Simulation summary

Calculations on P-31c Ti3O(0001) on F-43m BN(111)B with r2SCAN+rVV10 with HSE06 band edges (remark: this method failed a lab check: a barrier's change between two metals on one substrate) yield a Schottky barrier to the conduction band of 4.62 eV and a Schottky barrier to the valence band of 1.18 eV.
With r2SCAN+rVV10, we obtain for a hexagonal ZrNi₃ (0001)/cubic ZrO₂ (111) stack (remark: this method failed a lab check: work of separation) a work of interfacial separation of 1.64 J m⁻².
With r2SCAN+rVV10, we obtain for a hexagonal YbSi₂ (112̄0)/cubic ScNi₂ (111) stack a work of interfacial separation of 3.39 J m⁻², a shortest interfacial contact distance of 2.22 Å and a Φ(film) − Φ(substrate) of -0.72 eV.
Calculations on a ScB₁₂ contact on InAlAs₂ (110) with r2SCAN with HSE06 band edges (remark: this method failed its lab check) yield a Schottky barrier to the conduction band of 0.16 eV and a Schottky barrier to the valence band of 1.20 eV.